Computed values

| crystal | symmetry | system | functional | remark | result |
|---|---|---|---|---|---|
| CaCd2ZnTe4 | No. 160 | - | HISS | doubtful: the cell is unstable against strain in DFT | polycrystalline shear modulus in the Voigt-Reuss-Hill approximation 6.68 GPa; Hill Young's modulus E_H 18.96 GPa; C11 56.41 GPa; C12 29.35 GPa; C13 26.31 GPa; C33 72.25 GPa |
| ZnPtO3 | No. 161 | - | hybrid DFT (HSE06) | - | maximum phonon frequency at Γ (simulation cell) 692.1 cm^-1 |
| LuHfPd2 | No. 6 | - | DFT (r2SCAN) | - | mean atomic volume 19.5 Å^3/atom |
| CaMgRh2N2 | No. 123 | - | SevenNet-l3i5 (machine-learned potential) | - | maximum phonon frequency at Γ (simulation cell) 572.5 cm^-1 |
| ZnPb3Te4 | No. 160 | - | DFT (PBEsol) | - | hole eff. mass (directional harmonic avg.) 0.403 m₀ |
| Sr2Pt2Al | No. 71 | at the lattice parameters of Sr2Pt2Sn | hybrid DFT (HSE06) | - | density of states within about 0.2 eV of the Fermi energy 0.355 states/eV per atom |
| InB2As3 | No. 119 | - | hybrid DFT (HSE06) | - | calculated E_gap 0.70 eV |
| ZrRuSn | No. 189 | - | revTPSS | doubtful: it includes the strain energy of another functional's geometry | formation energy -0.63 eV per atom |
| Al6P5As | No. 21 | - | DFT (PBEsol) | - | longitudinal wave speed c_L in a polycrystal 7.440 km/s; transverse acoustic velocity v_T in polycrystalline form 4.144 km/s; Debye temperature from elastic constants 499.2 K |
| YGe3 | No. 63 | +2.4% (010) biaxial strain | hybrid DFT (HSE06) | - | lowest ω_opt(Γ) (< 0 if imaginary) -44.01 cm^-1 |
| TiPtSi | No. 216 | -0.5% (001) biaxial strain | DFT (r2SCAN) | - | mean atomic volume 16.8 Å^3/atom |
| PdNiIn | No. 129 | at the lattice parameters of PdNiGe | DFT (PBEsol) | - | density of states within about 0.2 eV of the Fermi energy 0.516 states/eV per atom |